Simulation summary

The (110) surface plane of cubic BaF$_2$ (10.9 Å thick layer) was studied in DFT (r2SCAN), where its VBM depth below vacuum equals 6.68 eV.
Within HSE03, the (11-20) surface of In2O3 (R-3) (11.1 Å film) is found to have a VBM depth below vacuum of 7.55 eV. Measurements on In2O3 (Ia-3) find an ionisation energy of 8.15 eV.